Computed values

antiperovskite Ca3SnO [Pm-3m] / DFT (PBEsol) (remark: without LO-TO splitting) / ω_max(Γ): 298 cm^-1
monoclinic Tl2Li2STe2Se [C2] / r2SCAN+D4 (remark: doubtful: it includes the strain energy of another functional's geometry) / Li2Tl2STe3–Li2Tl2SSe3 mixing energy (C2 endmembers as reference): 5.198 meV per atom